Q: What does r2SCAN give for hexagonal Mo15S19 (10-11) (space group P6_3/m, no. 176) (terminated by S (out of MoS3), with S (out of 3 S), Mo, S (out of 3 S), Mo, Mo, a half-occupied layer of S and 2 S beneath)?
A: The work function φ is 5.46 eV.

Task: estimate the r2SCAN+rVV10 result for tetragonal CuHg2GaTe4 (110) (space group I-4, no. 82) (Te-terminated, with CuHg beneath).
Answer: work function φ 4.92 eV

Q: What does r2SCAN give for orthorhombic TiGeSi (001) (space group Fdd2, no. 43) (Si-terminated, with Ti beneath)?
A: The work function φ is 4.67 eV.

Q: What does r2SCAN give for the (010) surface of Ti5Ge4 (space group Pnma) (ending in Ge over Ti)?
A: The work function φ is 4.97 eV.

Q: What does r2SCAN give for the (100) surface of Pd5SnAs (space group P4/mmm) (ending in Pd2Sn over Pd3As)?
A: The work function φ is 4.29 eV.

Task: estimate the r2SCAN result for B20 AuBe (111) (terminated by 3 Be, with 3 Au beneath).
Answer: work function φ 4.54 eV

Q: What does r2SCAN give for the (100) surface of SnGe7 (space group P-43m) (ending in SnGe over 2 Ge)?
A: The work function φ is 4.63 eV.

Task: estimate the r2SCAN+rVV10 result for rhombohedral La8GeAs3Se4 (10-11) (space group R-3m, no. 166) (terminated by a half-occupied layer of La, with As2Se2, 4 La and GeAsSe2 beneath).
Answer: work function φ 2.43 eV

Q: What does r2SCAN+rVV10 give for tetragonal Sc2SbTe (100) (space group P4/mmm, no. 123) (terminated by a half-occupied layer of ScTe, with ScSb beneath)?
A: The work function φ is 3.40 eV.

Q: What does r2SCAN give for A15 Mo3Pt (111) (terminated by 3 Mo, with Pt beneath)?
A: The work function φ is 4.27 eV.

Q: What does r2SCAN give for hexagonal SrPt5 (0001) (space group P6/mmm, no. 191) (terminated by 3 Pt, with SrPt2 beneath)?
A: The work function φ is 5.57 eV.

Task: estimate the r2SCAN result for arsenopyrite-type RuSbTe (100) (Te-terminated, with Ru beneath).
Answer: work function φ 4.78 eV

Task: estimate the r2SCAN+rVV10 result for stannite-type Cu2ZnSiTe4 (110) (Cu2Te2-terminated, with ZnSiTe2 beneath).
Answer: work function φ 5.29 eV

Task: estimate the r2SCAN result for the (001) surface of Ca4YS5 (space group I4/mmm) (ending in CaS over CaS and YS).
Answer: work function φ 2.25 eV

Task: estimate the r2SCAN result for orthorhombic Y3Si4 (001) (space group Cmcm, no. 63) (Y-terminated, with Si beneath).
Answer: work function φ 2.86 eV

Q: What does r2SCAN give for hexagonal GdZnTl (10-11) (space group P6_3/mmc, no. 194) (Gd-terminated, with Zn beneath)?
A: The work function φ is 2.98 eV.

Task: estimate the r2SCAN result for rhombohedral BaNiCo3O8 (10-11) (space group R-3m, no. 166) (terminated by 2 O, with BaCo2 beneath).
Answer: work function φ 5.46 eV

Task: estimate the r2SCAN result for the (001) surface of Pt4B3 (space group C2/c) (ending in half a plane of B over Pt).
Answer: work function φ 4.57 eV

Q: What does r2SCAN give for monoclinic Ba3Zn6Si4TeO20 (110) (space group C2/m, no. 12) (O-terminated, with Zn (out of ZnO) and O beneath)?
A: The work function φ is 6.54 eV.

Task: estimate the r2SCAN result for tetragonal Mn3Pt (101) (space group I4/mmm, no. 139) (Mn-terminated, with Pt beneath).
Answer: work function φ 3.68 eV

Task: estimate the r2SCAN+rVV10 result for the (100) surface of BaSr2SnO (space group P4/mmm) (ending in half a plane of BaSrO over SrSn).
Answer: work function φ 1.83 eV

Q: What does r2SCAN give for G-phase Ta6Co16Si7 (111) (terminated by 3 Co, with Co2Si4 beneath)?
A: The work function φ is 4.28 eV.

Q: What does r2SCAN give for rhombohedral Ti5Ga2C3 (0001) (space group R-3m, no. 166) (Ti-terminated, with C beneath)?
A: The work function φ is 4.70 eV.

Q: What does r2SCAN+U give for tetragonal Ti15TaO32 (201) (space group P-4m2, no. 115) (terminated by 8 O, with Ti7Ta beneath)?
A: The work function φ is 4.22 eV.

Q: What does r2SCAN give for the (10-10) surface of La2Ni2GeSi (space group P-6m2) (ending in NiGe over NiSi)?
A: The work function φ is 4.58 eV.

Task: estimate the r2SCAN result for hexagonal CoNi7 (10-11) (space group P-6m2, no. 187) (CoNi-terminated, with 2 Ni beneath).
Answer: work function φ 4.51 eV

Task: estimate the r2SCAN result for rhombohedral Co4GaGe3 (01-12) (space group R3, no. 146) (Ga-terminated, with CoGe beneath).
Answer: work function φ 4.82 eV

Task: estimate the r2SCAN+rVV10 result for the (001) surface of La6Ge2Te3Se (space group C2/m) (ending in half a plane of Se over La).
Answer: work function φ 3.31 eV

Experimentally, Cr (phase not stated) has a work function of 4.5 eV (typical literature value).
Q: What does r2SCAN give for A15 Cr (111) (terminated by 3 Cr, with Cr beneath)?
A: The work function φ is 4.16 eV.

Task: estimate the r2SCAN result for hexagonal ScRuGe (11-20) (space group P-62m, no. 189) (terminated by 2 Ru, with 3 Ge beneath).
Answer: work function φ 4.53 eV

Task: estimate the r2SCAN result for tetragonal MgNi2O4 (110) (space group I4_1/amd, no. 141) (Mg-terminated, with 2 O beneath).
Answer: work function φ 4.44 eV

Q: What does r2SCAN give for the (101) surface of RhSbO4 (space group I41md) (ending in Sb over O)?
A: The work function φ is 4.50 eV.